When an O atom (bonded to 2 In, 1 Ga and 1 Zn; 3.12 Å from the defect) at interstitial H (charge -1; as H on metal; nearest metals In at 1.7 Å, Ga at 2.4 Å, In at 2.6 Å, In at 3.1 Å and In at 3.2 Å) in amorphous InGaZnO4 is calculated with HSE06 on r²SCAN geometries (remark: such values missed their lab check; a learned potential made the glass; usually not the lowest form at this charge; the sign means little, as η is near 1), the quadrupole coupling C_Q of ¹⁷O is 2.75 MHz. When a stack of MoS2, MoS2 and WS2 (bottom to top) in AbA BcB CaC stacking (sites lettered from the bottom, anions in capitals, strained to a common lattice) is calculated with r²SCAN+rVV10 (remark: not checked against measurements), the spacing between the facing atomic planes of layers 1 and 2 (from the bottom) is 3.102 Å and the spacing between the facing atomic planes of layers 2 and 3 (from the bottom) is 3.122 Å. When an O atom (bonded to 1 In, 1 Ga and 1 Zn; 3.32 Å from the defect) at interstitial H (charge -1; as a hydroxyl; nearest metals Ga at 2.5 Å, Ga at 2.6 Å, Zn at 2.7 Å, Zn at 2.7 Å and Zn at 3.0 Å) in amorphous phase of In-Ga-Zn-O with 2:1:2 cation stoichiometry is calculated with r2SCAN (remark: not checked against measurements; a learned potential made the glass; it may ionize in a larger cell; metals trap two of the electrons, and in HSE06 such forms are almost never as stable as charge +1; includes a lasting rearrangement of the glass; without the cell's charged background, about 0.2 eV higher per unit of positive charge; with the core hole its sign may differ), the initial-state O 1s binding-energy shift (relative to its element's mean in the defect-free film) is 0.43 eV and the initial-state O 1s binding-energy shift (relative to the same atom without the defect) is 0.04 eV. We ran HSE06 on r²SCAN geometries on a Ga atom (bonded to 4 O at 1.80 to 1.91 Å) in amorphous phase of In-Ga-Zn-O with 1:1:2 cation stoichiometry (defect-free, quenched sample 4) (remark: such values missed their lab check; a learned potential made the glass) and found that its quadrupole coupling C_Q of ⁷¹Ga is 19.3 MHz. When substitutional O in silicon (charge -1, 1 unpaired electron, O relaxed off the site, like an interstitial beside a vacancy) is calculated with r2SCAN, the on-site force constant of O (softest direction) is 2.3 eV/Å², the on-site force constant of O (intermediate direction) is 4.9 eV/Å² and the on-site force constant of O (stiffest direction) is 37.8 eV/Å². When a C–H defect pair (C_O–H_i) in monoclinic hafnium oxide (space group P2_1/c) (on the O site with 4 Hf neighbours at a mean 2.20 Å, net spin 1 μB at charge -2 and 0 μB at charge -3) is calculated with HISS (remark: one charge is never the lowest (negative U); the pair isn't bound at some charges; this method missed its lab check), the transition level above valence band (-2/-3) is 3.86 eV and the transition level below conduction band (-2/-3) is 2.71 eV. We ran LAK on r²SCAN geometries on an In atom (bonded to 6 O; 2.76 Å from the defect) at interstitial H (charge +1; as a hydroxyl; nearest metals Ga at 2.4 Å, In at 2.7 Å, In at 2.8 Å, Ga at 3.1 Å and Ga at 3.3 Å) in amorphous In-Ga oxide (In:Ga = 1:1) (remark: such values missed their lab check, which had only other elements; a learned potential made the glass) and found that its quadrupole coupling C_Q of ¹¹⁵In is -58 MHz. When the etch step (*Ge)(*Si)SiCl2 + HCl(g) → (*Ge)SiCl3 + *SiH (HCl breaking the Si-Si back bond; once the site has reacted with 1 Cl2) on Si0.5Ge0.5(100)-(2×1), with one Cl on each dimer atom (1.22 nm² cell) is calculated with HSE06-D3(BJ)//r²SCAN+rVV10 (remark: not checked against measurements; includes the strain of a crowded layer; one random arrangement of the alloy), the adsorption energy before reaction (negative if bound) is -0.18 eV and the reaction energy (from the separated reactants to the product) is -1.05 eV. When solid Ni(C12H28NP2Se)2 (C12H28NP2Se has SMILES CC(C)P(N=P([Se-])(C(C)C)C(C)C)C(C)C) (molecular crystal, space group P21/c, 2 formula units per primitive cell) is calculated with rev-vdW-DF2, the mean Ni-Se bond length is 2.307 Å, the mean Ni-P bond length is 2.226 Å, the shortest intermolecular H-H contact is 2.12 Å, the shortest intermolecular C-H contact is 2.80 Å and the shortest intermolecular C-C contact is 3.38 Å. When a Pca2_1 Hf0.5Zr0.5O2(001) ferroelectric capacitor with Si-terminated WSi2(001) electrodes under short-circuit boundary conditions (8 cation planes thick, ordered alloy, tetragonal WSi2 strained to fit the film, abrupt single-domain model, polarization counted from cubic fluorite) is calculated with r²SCAN+rVV10 (remark: not checked against measurements), the lower principal strain of the electrode to fit the film (positive if tensile) is -0.6 % and the higher principal strain of the electrode to fit the film (positive if tensile) is 3.5 %. When one NH3 molecule in amorphous SiBCN with 8% H (modelled as Si28B24N54C8H10) (at one cell's lowest site, centred 2.24 Å from the nearest atom of the undisturbed glass, closest contact N to Si 2.05 Å) is calculated with PBE0-D3(BJ) on r²SCAN+rVV10 geometries (remark: not checked against measurements; the glass is a bond-switching model; for the intact gas, which may also react with the glass), the solution energy (from the free gas, negative if bound) is -1.38 eV. We ran B2GP-PLYP-D3(BJ)//ωB97X-D3(BJ) on the gas-phase ion-pair formation e⁻ + MoO2(NMe2)2 → MoO2(NMe2)⁻ + NMe2⁺ + e⁻ (remark: not checked against measurements; a ground state's spin is unsure; the ion is taken intact, though it has a lower isomer) and found that its thermochemical threshold energy at 0 K is 10.92 eV. When Pt-substituted Al(111) (one host atom replaced in the top layer) is calculated with rev-vdW-DF2 (remark: this method missed its lab check on pure metals; reference state: run without spin, though it may be magnetic), the segregation energy (from the like site 4.7 Å deep, negative if this site is favored) is 0.07 eV. When SiHF3 adsorbed on the (110) facet of Mo5Si3 with Si as the terminating layer is calculated with optB88-vdW//rev-vdW-DF2 (remark: the same calculation in rev-vdW-DF2 missed its lab check on binding energies; some starts fell apart, so it may be short-lived), the harmonic free energy of adsorption at 10 Pa (200 °C) is 0.79 eV, the harmonic free energy of adsorption at 10 Pa (300 °C) is 1.00 eV and the harmonic free energy of adsorption at 10 Pa (400 °C) is 1.21 eV. We ran r²SCAN+rVV10 on the etch step (*O)SiF3 + CF4(g) → *OCF3 + SiF4(g) (CF4 breaking the last Si-O back bond; once the site has reacted with 1 HF) on (0001) face of alpha-quartz SiO2 bearing 9.7 geminal silanols per square nanometer (1.44 nm² cell) (remark: not checked against measurements) and found that its reaction energy (from the separated reactants to the separated products) is 0.11 eV. When the etch step (*Ge)GeCl3 + HCl(g) → *GeH + GeCl4(g) (HCl breaking the last Ge-Ge back bond; once the site has reacted with 2 HCl) on Ge(111) capped by a monolayer of Cl, one on each topmost Ge (1.25 nm² cell) is calculated with HSE06-D3(BJ)//r²SCAN+rVV10 with a ωB97M-V cluster correction (remark: not checked against measurements; includes the strain of a crowded layer), the adsorption energy before reaction (negative if bound) is -0.17 eV. When a surface W atom (bonded to 10 W, and to Si of the adsorbate; level with the adsorbate-free surface's top heavy atom) beside reacted SiMe3Cl (split into C3H9Si (on W) and Cl (on W)) on clean W(110) (coverage 0.88 per nm²) is calculated with r²SCAN ΔSCF on r²SCAN+rVV10 geometries (remark: its lab check passed, but had no case like this; other products may be lower), the core-level W 4f7/2 binding energy (from the Fermi level, calibrated to one measured line) is 31.05 eV, the core-level W 4f7/2 binding-energy shift (relative to the substrate's own line) is -0.34 eV, the initial-state part of the W 4f7/2 shift (relative to the substrate's own line) is -0.23 eV and the final-state (screening) part of the W 4f7/2 shift (relative to the substrate's own line) is -0.11 eV. When Hf0.5Zr0.5O2:Ge (Pca2₁, Ge on 6.25% of cation sites) ((111) film at -1% biaxial strain, one quasi-random Hf15Zr15Ge2O64 cell) is calculated with r2SCAN (remark: not checked against measurements), the calculated band gap (counting any defect levels) is 4.45 eV. When an O atom (bonded to 1 In and 3 Ga; 2.71 Å from the defect) at an O vacancy holding one H (charge +1; as H on metal; the missing O was bonded to 1 In and 3 Ga; nearest metals Ga at 2.1 Å, Ga at 2.1 Å, In at 2.2 Å, Ga at 2.4 Å and Ga at 3.2 Å) in amorphous ternary oxide containing indium and gallium in a mole ratio of 1 to 2 is calculated with LAK on r²SCAN geometries (remark: such values missed their lab check; a learned potential made the glass; the sign means little, as η is near 1), the quadrupole coupling C_Q of ¹⁷O is -1.87 MHz. When one Ni atom on a suspended graphene membrane with two adjacent carbon atoms missing is calculated with rev-vdW-DF2 on r²SCAN+rVV10 geometries (remark: the same calculation in r2SCAN+rVV10 missed its lab check), the binding energy (at its deepest site, against the free atom, positive if bound) is 6.05 eV and the energy relative to an adatom on the pristine sheet (at its deepest site) is -4.54 eV. When the band of the bend of OH bonded to two Al (the highest in wavenumber of 3 such; one mode per cell) at the reacting site after the step O-H* + SiMe3(NMe2) → O-SiMe3* + HNMe2 on hydroxylated α-Al2O3(0001), with 15.3 bridging OH per nm² (1.4 nm² cell) is calculated with PBEsol (remark: not checked against measurements; the product may have lower forms; rough, from few k-points), the infrared intensity (per cell, summed over both in-plane directions) is 440 km/mol. When a free-standing (-111) slab of monoclinic (P21/c) Hf0.5Zr0.5O2 with 6 cation layers (Hf and Zr in alternate planes, bare, doped with 2 N for O and 1 O vacancy per 44 Å² cell, dopants in the second cation layer) is calculated with r²SCAN+rVV10 (remark: this method missed its lab check; includes a move of the O vacancy to the surface), the segregation energy from the film's middle (negative if favorable) is -0.492 eV per N. When gaseous InMe2(AsH3) (name: (arsine)dimethylindium) is calculated with ωB97M-V//ωB97X-D3(BJ) (remark: not checked against measurements), the vertical ionization energy is 6.20 eV, the adiabatic ionization energy is 5.29 eV, the vertical electron affinity is 0.60 eV, the adiabatic electron affinity is 1.21 eV and the anion vertical detachment energy is 1.60 eV. When an O atom (neighbours In at 2.12 Å (which has 5 O), In at 2.17 Å (6 O), In at 2.23 Å (5 O), In at 2.24 Å (6 O); 2.74 Å from the defect) at an O vacancy (charge +1; the missing O was bonded to 4 In; nearest metals In at 2.2 Å, In at 2.2 Å, In at 2.3 Å, In at 2.7 Å and In at 3.8 Å) in amorphous phase of In-Ga-Zn-O with 4:1:1 cation stoichiometry is calculated with HSE06 on r²SCAN geometries (remark: not checked against measurements; a learned potential made the glass; it may ionize in a larger cell; this form is never the stable one in HSE06), the isotropic ¹⁷O hyperfine coupling is -97.0 MHz, the principal ¹⁷O hyperfine value (smallest in size) is -86.0 MHz, the principal ¹⁷O hyperfine value (middle in size) is -87.0 MHz and the principal ¹⁷O hyperfine value (largest in size) is -118 MHz.